Simulation summary

Compound	Case	Method	Remark	Result
amorphous Si3N4 with 4.3 NH2 and 4.3 NH per nm²	etch step (*N)2(*NH)Si(OH) + H2O(g) → (*N)(*NH)Si(OH)2 + *NH (H2O breaking the Si-N back bond (to *N)), at the Si that starts bonded to O at 1.64, N at 1.71, N at 1.79 and N at 1.86 Å, whose 1.86 Å bond breaks, 1.16 nm² cell	r²SCAN+rVV10	one patch of a glass that a learned potential made; one site of one small amorphous model; the surface is metastable, as it has a lower form	Si-O distance at the transition state (a bond that the reaction forms) 2.13 Å; N-H distance at the transition state (a bond that the reaction forms) 2.41 Å; scissile O–H bond length in the transition structure 0.97 angstrom; scissile Si–N bond length in the transition structure 2.06 angstrom
amorphous multicomponent oxide with In, Ga and Zn cations in a mole ratio of 1:1:2	O atom (bonded to 1 In, 1 Ga and 2 Zn at 1.85 to 2.23 Å), defect-free, quenched sample 7	r²SCAN with semicore states	such values missed their lab check; a learned potential made the glass	oxygen-17 quadrupolar coupling C_Q -3.15 MHz